First-principles data

compound, space group, case, functional, remark, result
amorphous GaZnO_x (Ga/Zn = 1/2), -, "O atom (bonded to 1 Ga and 2 Zn at 1.80 to 1.94 Å), defect-free, quenched sample 7", r2SCAN with semicore states, such values missed their lab check; a learned potential made the glass, nuclear quadrupole coupling constant C_Q of ¹⁷O -3.61 MHz
pristine Cu2O(111), -, "Cl atom (bonded to Cu of the surface) of reacted SiMe3Cl (split into C3H9Si (on Cu and O) and Cl (on Cu)), coverage 0.81 per nm²", PBEsol ΔSCF on r2SCAN+rVV10 geometries, "not checked against measurements; another termination may be more stable; the surface is metastable, as it has a lower form; includes a rearrangement of the slab; other products may be lower", Cl 2p3/2 binding energy minus that of Cl bonded to Si in gaseous SiMe3Cl -2.12 eV
amorphous HfO2 on amorphous InGaZnO4, -, Hf atom (bonded to 6 O at 2.03 to 2.19 Å; 3.4 Å from the defect's centre; 0.1 Å into the amorphous InGaZnO4 from the interface) at an O vacancy with added H (charge +3; 2.7 Å into the amorphous HfO2 from the interface) in a stack, HSE06 ΔSCF, atoms' shifts narrowly missed their lab check; one small model of the interface; includes a wider rearrangement of the stack; atoms move off their sites; the passivant doesn't stay bonded at the defect; the frozen core made Hf's shifts 21% too large in test molecules; the band offset between the layers probably has the wrong sign, Hf 4f chemical shift from the average binding energy in the bulk-like region of the amorphous HfO2 in the absence of the defect 0.44 eV
"Si0.5Ge0.5(100), with OH on each dimer's Si and H on its Ge, on alternate sides of the row", -, "B atom (bonded to 3 F, and to O of the surface) of intact adsorbed BF3, coverage 0.82 per nm²", r2SCAN ΔSCF on r2SCAN+rVV10 geometries, "its lab check passed, but had no case like this; one random arrangement of the alloy", binding energy Eb of the boron 1s level with respect to the vacuum level of the surface without adsorbates (calibrated to one measured line) 199.15 eV
hydroxylated m-HfO2(-111) with 2.3 terminal and 2.3 bridging OH groups per nm², -, "band of the bend of OH bonded to two Hf (the lower in wavenumber of 2 such; 3 modes per cell) at the reacting site before the step O-H* + TaCl5 → O-TaCl4* + HCl, 1.3 nm² cell", r2SCAN+rVV10, not checked against measurements, absolute IR intensity A per cell (E-field perpendicular to the surface) 82 km/mol
ordered Hf0.5Zr0.5O2, "Pc, #7", "nitrogen substitutional on oxygen (N(O)), on the O site with 2 Hf + 1 Zr neighbours at a mean 2.11 Å, net spin 1 μB at charge 0 and 0 μB at charge -1, in a metastable form at charge -1", DD-r2SCAN, one charge is never the lowest (negative U); such values missed their lab check, "photon energy of vertical emission on electron capture at charge 0, if radiative 2.34 eV; optical ionization energy (vertical) for electron detrapping from charge -1 4.87 eV"
Si2N2O, Cmc21, "Fe on Si's site, net spin 5 μB at charge -1 and 4 μB at charge -2", DFT-r2SCAN, such energies were too low in their lab check, "photon energy of vertical emission on electron capture at charge -1, if radiative 0.66 eV; optical ionization energy (vertical) for electron detrapping from charge -2 2.09 eV; vertical emission energy for radiative hole capture at charge state -2 3.54 eV; vertical photoionisation energy for hole release from charge state -1 4.97 eV"
amorphous In-Ga-Zn oxide (In:Ga:Zn = 2:1:3), -, "O atom (bonded to 2 In and 2 Zn; to 1 In and 2 Zn without the defect; 2.96 Å from the defect) at an O vacancy holding one H (charge -1; as H on metal; the missing O was bonded to 1 In and 3 Zn; nearest metals In at 1.6 Å, Zn at 2.0 Å, Zn at 2.0 Å, Zn at 2.2 Å and Zn at 3.1 Å)", DFT-r2SCAN, "not checked against measurements; a learned potential made the glass; it may ionize in a larger cell; metals trap two of the electrons, and in HSE06 such forms are almost never as stable as charge +1; without the cell's charged background, about 0.2 eV higher per unit of positive charge; with the core hole its sign may differ", initial-state oxygen 1s core-electron binding energy minus its mean value in the film without defects -0.18 eV; defect-induced initial-state shift in the O 1s binding energy of the same atom 0.06 eV
Ir(hfac)(ads) + O(ads) → Ir(CF3C(O)CC(CF3)O)(ads) + OH(ads) on Ir(100), -, hfac: hexafluoroacetylacetonate, r2SCAN+rVV10//rev-vdW-DF2, the same calculation in rev-vdW-DF2 missed its lab check, barrier height from the separately adsorbed reactants 1.23 eV
amorphous In-Ga oxide (In:Ga = 1:1), -, "O atom (bonded to 1 In and 2 Ga; 2.71 Å from the defect) at an O vacancy (charge 0; the missing O was bonded to 3 In and 1 Ga; nearest metals Ga at 1.6 Å, In at 2.1 Å, In at 2.6 Å, In at 2.6 Å and Ga at 3.6 Å)", HSE06 on r2SCAN geometries, such values missed their lab check; a learned potential made the glass, nuclear quadrupole coupling constant C_Q of ¹⁷O 5.10 MHz
cubic gallium antimonide, -, "sulfur substitutional on antimony (S(Sb)), in its lowest form at each charge", DFT-r2SCAN, not checked against measurements, "elastic dipole P at charge +1, Fermi level at the valence band maximum, with Pij = P δij (positive for expansion of the host) -3.9 eV"
one Cd atom on free-standing monolayer GaSe with one Se vacancy in the upper face, -, "where it lands from above, in a periodic sheet of 63 atoms", r2SCAN+rVV10, -, "energy of the highest occupied state referenced to the atom-side vacuum level -5.52 eV; bottom empty electronic level, measured from the vacuum level on the side where the atom sits -4.01 eV"
bare rutile TiO2(110), -, "ordered monolayer of the carboxylic acid C12H22O2 (R-COOH → RCOO* + H*, R = undec-10-enyl, H* on a surface anion), 5.23 molecules per nm², 2 per cell", rev-vdW-DF2, "this kind of calculation missed its lab check; sensitive to the slab's thickness; not every molecule is bonded to the surface; protons moved, so the layer isn't quite the equation's product", "d_SAM (top uncoated-surface atom to top adsorbate atom, excl. H) 14.5 Å"
"Si(100)-(2×1), with one Br on each dimer atom", -, "one impact of a neutral 25 eV Xe atom, incident along the normal, on a line that passes 0.93 Å from Br 2.1 Å above the top and 0.70 Å from Si at the top, slab at 0 K, depths below the host's highest atom, negative above it", r2SCAN molecular dynamics, "one trajectory, not a mean", potential energy change at 65 fs 3.95 eV; potential energy change at 85.4 fs 4.39 eV; potential energy change at 139.3 fs 12.06 eV; potential energy change at 223.3 fs 15.55 eV; potential energy change at 301.3 fs 14.76 eV; potential energy change at 367.3 fs 13.58 eV
hydroxylated (101) face of α-cristobalite SiO2 with 4.9 OH nm⁻² present as single silanols, -, "band of the symmetric N-C stretch of CH3 bonded to N (3 modes per cell) at the reacting site after the step O-SiMe3* + Sn(NMe2)4 → O-Sn(NMe2)3* + SiMe3(NMe2) (earlier: SiMe3(NMe2) binds at O-H and loses NMe2 as HNMe2), 1.6 nm² cell", DFT-PBEsol, "not checked against measurements; the product may have lower forms; rough, from few k-points", "integrated IR absorption intensity per cell, summed over both in-plane polarisations 220 km/mol"
amorphous In-Ga-Zn oxide (In:Ga:Zn = 5:1:6), -, "O atom (bonded to 1 In, 1 Ga and 2 Zn; 3.54 Å from the defect) at interstitial H (charge +1; as a hydroxyl; nearest metals Zn at 2.4 Å, Ga at 2.6 Å, Zn at 2.6 Å, Zn at 2.7 Å and In at 2.8 Å)", DFT-r2SCAN, such values missed their lab check; a learned potential made the glass, nuclear quadrupole coupling constant C_Q of ¹⁷O 2.95 MHz; quadrupolar asymmetry 0.87
wurtzite gallium nitride, "P6_3mc, #186", "manganese–boron defect pair (Mn(Ga)–B(Ga)), charge +2, spin 1, about Cs symmetry, nucleus: Ga with 4 N at 1.92 to 2.00 Å, 3.16 Å from the atom with the most spin, mean of 2 alike", DD-PBE0 on HSE06 geometries, -, ⁶⁹Ga quadrupolar coupling constant CQ 27.8 MHz; net spin within the atom's Voronoi cell 0.010 electrons
zinc-blende gallium arsenide, "F-43m, #216", "silver in an interstitial position (Ag(i)), in its lowest form at each charge", DFT-HSE06, -, "Ω_rel for q = +1 with EF at the valence-band maximum 17.7 Å³; relaxation volume (charge state +1, electron reservoir at the CBM) 36.5 Å³; dE_f/dε_∥ ((001) biaxial strain, tension positive, charge state +1, EF = E_VBM) -92 meV/%; slope of defect formation energy vs. tensile strain, uniaxial stress along [110], charge +1, Fermi level at the valence band edge -45 meV/%"
"hydroxylated wurtzite ZnO(0001), with 5.6 bridging OH per nm²", -, "reaction O-H* + InCl3 → O-InCl2* + HCl (first ligand exchange), 1.08 nm² cell", transition-state theory on r2SCAN+rVV10, this method missed its lab check on barriers; the polar slab has an unscreened field; the products lie above the transition state; the saddle may be that of another motion, log10(k/s⁻¹) for barrier crossing from an intermediate at 100 °C -14.9; log10(k/s⁻¹) for barrier crossing from an intermediate at 200 °C -8.6; log10(k/s⁻¹) for barrier crossing from an intermediate at 300 °C -4.4; log10(k/s⁻¹) for barrier crossing from an intermediate at 400 °C -1.5
NbC, Fm-3m, "Ir migration by the vacancy mechanism, on Nb's site, paired with a vacancy of Nb", PBEsol on r2SCAN geometries, the same calculation in r2SCAN missed its lab check; the ideal crystal is unstable in this method, Q at fixed vacancy concentration 4.01 eV
SiO2 layer on the (110) surface of silicon, -, O atom (bonded to 2 Si at 1.61 to 1.65 Å with an angle of 152°; 3.4 Å from the defect's centre; 0.4 Å into the amorphous SiO2 from the interface) at interstitial O (charge 0; 0.7 Å into the Si from the interface) in a stack, HSE06 ΔSCF, atoms' shifts narrowly missed their lab check; one small model of the interface, ΔEB(O 1s) relative to the same atom in the defect-free system -0.07 eV
amorphous SiO2 with one OH group to six Si (modelled as Si36O75H6), -, "reaction Si-O + CH3OH → Si-OCH3 + H-O of one molecule with one Si-O bond, at one 1.64 Å bond picked as typical, with the attacked Si bonded to 4 O, and the leaving O to 2 Si at an angle of 132° to the bond", r2SCAN+rVV10, "barely checked against measurements; the glass is a bond-switching model; probably about 0.2 eV too low, to judge by coupled cluster on molecules; leaves out any barrier to the bond's final parting", ETS − E(lowest state of the molecule beside the bond) 1.99 eV
unsupported (001) nanosheet comprising 6 cationic layers of antipolar Pbca-ZrO2, -, "indexed on a 10.1 × 5.3 × 5.1 Å cell, bare, doped with 1 Al for Zr and 1 interstitial H per 53 Å² cell, dopants in the second cation layer", one-shot HSE06 on r2SCAN+rVV10 orbitals and geometries, not checked against measurements; includes a lasting rearrangement of the host; the k-mesh can miss a band edge, vacuum level on the side nearer the dopants minus the valence band edge energy 8.75 eV; ionisation energy of the far face 7.54 eV; χ (dopant-side surface) 3.87 eV; electron affinity χ on the far side of the film 2.67 eV; calculated band gap (counting any surface states) 4.88 eV
reaction of Sc(OH)Br2 with H2O to form Sc(OH)2Br and HBr in the gas phase, -, -, r2SCAN-D4//ωB97X-D3(BJ), the same calculation in ωB97M-V missed its lab check on transition metals' reaction enthalpies, enthalpy change from reactants to products at 298 K 37.7 kJ mol⁻¹